DFT results

HSE06-D3(BJ) on r2SCAN+rVV10 geometries predicts that a parallel bilayer of ZrS2 on GaSe midway between AbbA BcA and AbbA CaB stacking (anion positions in capital letters, lowest plane first, strained to remove the lattice mismatch) (remark: not checked against measurements; sensitive to the layer spacing, which this method didn't relax) has an energy relative to AbbA BcA stacking of 27.22 meV per unit cell.